{"formula": "triclinic ZnGa3ON3", "sg": "P1", "xc": "DFT-HSE06", "theoretical minimum direct band gap [eV]": 2.61, "theoretical energy gap including spin-orbit interaction [eV]": 2.61}
{"formula": "monoclinic C22H14Cl2F4N6O2Zn", "sg": "C2", "xc": "DFT-HSE06", "theoretical minimum direct band gap [eV]": 3.33, "theoretical energy gap including spin-orbit interaction [eV]": 3.29}
{"formula": "monoclinic Nb9WO25", "sg": "C2", "xc": "DFT-HSE06", "theoretical minimum direct band gap [eV]": 0.16}
{"formula": "Ba3In4O9", "sg": "R32", "xc": "GW (G0W0@r2SCAN)", "theoretical minimum direct band gap [eV]": 3.43, "spectral weight of the quasiparticle peak at the VBM": 0.76, "renormalisation factor Z at the conduction-band minimum": 0.83, "theoretical energy gap including spin-orbit interaction [eV]": 3.41, "theoretical min. direct gap (incl. SOC) [eV]": 3.42}
{"formula": "orthorhombic FrCu2Cl3", "sg": "Cmcm", "xc": "DFT-HSE06", "theoretical minimum direct band gap [eV]": 3.28, "theoretical energy gap including spin-orbit interaction [eV]": 3.26, "theoretical min. direct gap (incl. SOC) [eV]": 3.26}
{"formula": "monoclinic NiNbO4", "sg": "P2/c", "xc": "DFT-HSE06", "theoretical minimum direct band gap [eV]": 1.80}
{"formula": "monoclinic Y2Ag2Te3S", "sg": "Cm", "xc": "DFT-HSE06", "theoretical minimum direct band gap [eV]": 1.15, "theoretical energy gap including spin-orbit interaction [eV]": 1.08, "theoretical min. direct gap (incl. SOC) [eV]": 1.08}
{"formula": "CsCO2N6", "sg": "P21/c", "xc": "DFT-HSE06", "theoretical minimum direct band gap [eV]": 4.50, "theoretical energy gap including spin-orbit interaction [eV]": 4.50}